Calculated properties

GGA-PBEsol gives the band of the Ga-O stretch of OH bonded to Ga (the lower in wavenumber of 2 such; one mode per cell) at the reacting site before the step O-H* + O-AlMe2* → (O)2AlMe* + CH4 (earlier: AlMe3 monomer binds at O-H and loses Me as CH4) on amorphous InGaZnO4 with a surface OH density of 6.9 nm⁻² (computational cell 1.2 nm² in area) (remark: such values missed their lab check in r2SCAN+rVV10; one small patch, and a learned potential made the glass) an ω_harm of 592 cm^-1.
GGA-PBEsol gives the band of the Si-O stretch of OH bonded to Si (the lower in wavenumber of 2 such; one mode per cell) at the reacting site after the step O-H* + O-MoOCl3* → (O)2MoOCl2* + HCl (earlier: MoOCl4 binds at O-H and loses Cl as HCl) on amorphous SiO2 with a surface OH density of 4.1 nm⁻² (computational cell 1.5 nm² in area) (remark: such values missed their lab check in r2SCAN+rVV10; one small patch, and a learned potential made the glass; another conformer than in r2SCAN+rVV10; the product may have lower forms) an ω_harm of 905 cm^-1.
GGA-PBEsol gives the band of the Ga-N stretch of NH2 bonded to Ga (4 modes per cell) at the reacting site before the step N-H* + HfCl4 → N-HfCl3* + HCl on GaN(10-10) surface with each top-layer Ga capped by one NH2 and each top-layer N by one H (computational cell 1.0 nm² in area) an intensity-weighted harmonic frequency ΣI_iω_i/ΣI_i of 582 cm^-1.
HSE06 at r2SCAN's lattice predicts that a pair made of a Mg-on-Hf substitution and a N-on-O substitution in polar orthorhombic HfO2 (Pca2_1, No. 29) (charge +2, at a 3-fold site of O, C1 symmetry, local vibrational mode: the 2nd highest of 2, an asymmetric O-N-O stretch) (remark: its lab check passed, but had no case like this) has a harmonic vibrational wavenumber of 1023 cm^-1.
GGA-PBEsol gives the band of the antisymmetric C-H stretch of CH2 bonded to C and three Ru (one mode per cell) at the reacting site after the step ZnEt2 → ZnEt* + Et* on clean Ru(0001) (computational cell 1.0 nm² in area) (remark: such values missed their lab check in r2SCAN+rVV10; the product may have lower forms) an ω_harm of 2173 cm^-1.
rev-vdW-DF2 predicts that the band of the bend of CH bonded to two C and two Mo (mixed with the C-C stretch of CH bonded to two C and Mo; the highest in wavenumber of 7 such; one mode per cell) at the reacting site before the step C5H5* → C5H4* + H* (earlier: Cp is adsorbed alone) on bare Mo(110) (1.1 nm² cell) (remark: such values missed their lab check in r2SCAN+rVV10) has an ω_harm of 1319 cm^-1.
GGA-PBEsol gives the band of the bend of IrH bonded to 9 Ir (the higher in wavenumber of 2 such; one mode per cell) at the reacting site before the step C5H5* + H* → CpH (earlier: CpH dissociates at a bond to H) on bare Ir(111) (1.0 nm² cell) (remark: such values missed their lab check in r2SCAN+rVV10) an ω_harm of 461 cm^-1.
r2SCAN+rVV10 predicts that the band of the antisymmetric Si-H stretch of SiH2 bonded to two Si (one mode per cell) at the reacting site after the step Si2H6(g) → Si2H5* + H* (at two neighbouring top atoms (bare Si and bare Si)) on Si(111) slab with H atoms on the remaining surface sites (computational cell 1.2 nm² in area) (remark: the product may have lower forms) has an ω_harm of 2183 cm^-1, an anharmonic frequency (Morse estimate) of 2106 cm^-1 and a harmonic frequency of the deuterated isotopologue (D replacing H) of 1576 cm^-1.
HSE06 at r2SCAN's lattice gives a pair made of a Be-on-Ga substitution and a Te-on-As substitution in cubic GaAs (charge 0, C3v symmetry, local vibrational mode: the highest of 2, 2-fold degenerate) a harmonic mode frequency ω (64-site supercell, Brillouin zone sampled at one point) of 511 cm^-1.
r2SCAN+rVV10 predicts that the band of the antisymmetric C-H stretch of CH3 bonded to In (4 modes per cell) at the reacting site after the step InMe3 → InMe2* + Me* on clean Rh(111) (computational cell 1.0 nm² in area) (remark: such values missed their lab check in r2SCAN+rVV10; the product may have lower forms) has an intensity-weighted harmonic frequency ΣI_iω_i/ΣI_i of 3121 cm^-1, an anharmonic frequency (Morse estimate) of 2992 cm^-1 and a harmonic frequency of the deuterated isotopologue (D replacing H) of 2312 cm^-1.
r2SCAN+rVV10 gives the band of the torsion of CH3 bonded to Si (mixed with the skeletal bend at OH bonded to two Al; skeletal bend at Al bonded to six O; 4 modes per cell) at the reacting site before the step O-SiMe3* + AlMe3 → O-AlMe2* + SiMe4 (earlier: SiMe3(NMe2) binds at O-H and loses NMe2 as HNMe2) on hydroxylated α-Al2O3(0001), with 15.3 bridging OH per nm² (1.4 nm² cell) (remark: such values missed their lab check in r2SCAN+rVV10; less sure, as it couples to atoms that were held) an intensity-weighted harmonic frequency ΣI_iω_i/ΣI_i of 344 cm^-1 and a harmonic frequency of the deuterated isotopologue (D replacing H) of 300 cm^-1.
r²SCAN gives a pair made of an Al-on-La substitution and a Hf-on-La substitution in hexagonal La2O3 (charge +1, C1 but nearly Cs symmetry, local vibrational mode: the 3rd highest of 5) (remark: its lab check passed, but had no case like this) a harmonic vibrational wavenumber of 636 cm^-1.
HSE06 at r2SCAN's lattice predicts that Se on P's site next to interstitial H in zinc-blende InP (F-43m) (charge 0, C3v symmetry, local vibrational mode: the 2nd highest of 2 found about its light atoms, a bend or wag of H across its bond to In, 2-fold degenerate) has a harmonic mode frequency ω (64-site supercell, Brillouin zone sampled at one point) of 661 cm^-1.
r2SCAN+rVV10 predicts that the band of the rock of CH3 bonded to N (the 3rd highest in wavenumber of 3 such; one mode per cell) at the reacting site after the step SiMe3(NMe2) → SiMe3* + NMe2* on clean Cu(111) (computational cell 0.9 nm² in area) (remark: such values missed their lab check in r2SCAN+rVV10; the product may have lower forms) has an ω_harm of 1085 cm^-1 and a harmonic frequency of the deuterated isotopologue (D replacing H) of 830 cm^-1.
rev-vdW-DF2 gives the band of the twist of NH2 bonded to Hf and Si (mixed with the rock of NH2 bonded to Hf and Si; the lower in wavenumber of 2 such; one mode per cell) at the reacting site after the step N-HfCl2(NH2)* + NH3 → N-HfCl(NH2)2* + HCl (earlier: HfCl4 binds at N-H and loses Cl as HCl, then NH3 replaces the grafted group's Cl with NH2, releasing HCl) on NH2/NH-terminated β-Si3N4(0001) (6.0 NH2 nm⁻², 6.0 NH nm⁻²) (computational cell 1.5 nm² in area) (remark: such values missed their lab check in r2SCAN+rVV10; the product may have lower forms) an ω_harm of 923 cm^-1.
GGA-PBEsol gives the band of the Ge-H stretch of GeH bonded to three Si (one mode per cell) at the reacting site after the step O-H* + HfCl4 → O-HfCl3* + HCl on Si0.5Ge0.5(100) with OH on the Si atom and H on the Ge atom of every dimer, alternating sides along the row (computational cell 1.2 nm² in area) (remark: one random arrangement of the alloy; the product may have lower forms) an ω_harm of 2030 cm^-1.